First-principles data

Calculations on the first transition state in the aqueous cleavage of the Si-Si bond of SiH2(OH)-SiH2CH3 (a cluster model of carbon-doped silicon) by OH⁻ (3 further explicit waters, etchant at 1 mol/L, associative path; at this point: Si-O forms) with ωB97M-V/SMD//B3LYP-D4 yield a Wiberg bond order between the central Si and the leaving Si of 0.94, a q_IAO(central Si) of 0.85 e, an IAO partial charge of the leaving silicon atom of 0.58 e and a forming-bond Si–O Wiberg index of 0.12.
With DFT (PBEsol), we obtain for Re_4/graphene (lowest-energy structure found, unreacted with the surface) (remark: the same calculation in r2SCAN+rVV10 missed its lab check) an island binding energy per atom with respect to well-separated adatoms (> 0 if bound) of 4.47 eV, a binding energy of one atom to the rest of the adsorbed cluster, relative to an isolated adatom (positive if bound) of 6.09 eV, an excess energy per atom relative to the bulk metal of 4.22 eV, a mean adsorption energy per atom relative to free atoms (positive = exothermic) of 4.56 eV and an energy cost of dividing into two surface-bound clusters with 2 and 2 atoms of 4.84 eV.
Calculations on a Hf atom (in C2H5Cl2HfO2; bonded to 2 O and 2 Cl, and to 2 O of the surface) of the adsorbed product of the step O-HfCl3* + glycol → O-HfCl2(OCH2CH2OH)* + HCl (earlier: HfCl4 binds at O-H and loses Cl as HCl) on (101) face of alpha-cristobalite SiO2 carrying 4.9 hydroxyls per square nanometre as single silanols (surface concentration Γ = 0.61 nm⁻²) with PBEsol ΔSCF on r2SCAN+rVV10 geometries (remark: not checked against measurements; the product may have lower forms; less sure for a transition metal in a compound) yield a shift in Hf 4f7/2 core ionisation energy relative to hafnium attached to 4 Cl in HfCl4 gas of -1.36 eV.
With hybrid DFT (HSE06), we obtain for interstitial C near the interface of SiO2 on the polar faces of 4H-SiC (4H-SiC(0001) Si-face/SiO2 interface 1, site 4.2 Å on the 4H-SiC side, 1 C and 2 Si bonds at charge +2 vs. 1 C and 3 Si bonds at charge -2) (remark: one site in one model) a net spin moment, q = 0 of 2 μB, a length of the shortest bond formed by the C atom, with C, in the 0 charge state of 1.37 Å, a net atomic charge on the C atom from IAO population analysis, charge state 0 of -0.61 e and a Hirshfeld spin moment of the C atom carrying the most spin, charge state 0 of 0.55 μB.
Calculations on monoclinic ZrO2 (P21/c) with uncompensated O vacancies on 3.12% of O sites (unstrained Zr32O62 supercell) with DFT (PBEsol) (remark: not checked against measurements) yield an energy relative to the polar orthorhombic Pca2_1 phase of -43.2 meV per formula unit.
Calculations on rutile TiO2 with 2 Ga for Ti and 1 O vacancy in 8 formula units (lowest arrangement found, (110) film clamped to the lattice of RuO2, space group P1, the ideal rutile cell's axes a ≤ b, single domain at 0 K and fixed strain) with DFT (LDA) (remark: the same calculation in r2SCAN+rVV10 missed its lab check; for one orientation of the dopants; the cell is polar, so this may be a frozen ferroelectric's response; r2SCAN+rVV10 missed a lab check of how strain shifts anatase's soft mode; undoped rutile TiO2 comes out much too soft) yield a change in out-of-plane polarization from 0 to 1 MV/cm, for the softer sign of the field of 8.80 μC/cm² and an ESD (1 MV/cm, field normal to film, softer sense) of 4.94 J/cm³.
Calculations on a vacant yttrium site in C-type yttrium oxide (minimum-energy configuration at every charge state) with DD-r2SCAN (remark: not checked against measurements) yield a relaxation volume of the defect with charge 0 of 4.5 Å3.
Calculations on one impact of a neutral 5 eV F atom on bare Ru(0001) (incident along the normal, aimed at a point 0.1 Å from the highest Ru atom, on a line that passes 0.10 Å from Ru at the top and 1.48 Å from Ru 2.0 Å below the top, slab at 0 K, at the moment of the greatest force on the projectile) with r2SCAN molecular dynamics (remark: the total energy wasn't well conserved; one trajectory, not a mean) yield an instantaneous projectile kinetic energy of 0.03 eV.